Compound	Space group	System	Functional	Remark	Result
ZB indium phosphide	-	complex formed by S on the P site and N on the P site, in the q = +1 charge state	DFT (r2SCAN)	-	average Bader charge of 3 P atoms 5.4 Å from the defect center -0.83 e
cubic gallium phosphide	-	complex formed by Si on the Ga site and Si on the Ga site, in the q = 0 charge state	DFT (r2SCAN)	-	Q_P (Bader, single atom at r = 4.4 Å from the defect centre) -0.84 e; Q_Ga (Bader, single atom at r = 4.6 Å from the defect centre) 0.80 e; average Bader charge of 2 Ga atoms 4.9 Å from the defect center 0.79 e; Q_Ga (Bader, single atom at r = 5.3 Å from the defect centre) 0.79 e
cubic cobalt aluminide	Pm-3m	interstitial P (Pᵢ) diffusion, highest-energy transition state of 3D migration, P with 2 Co and 3 Al neighbors, host Al off-site	DFT (r2SCAN)	run without spin, though r2SCAN would give the crystal moments	Bader charge on P -1.47 e; Bader atomic volume of phosphorus 15.5 Å³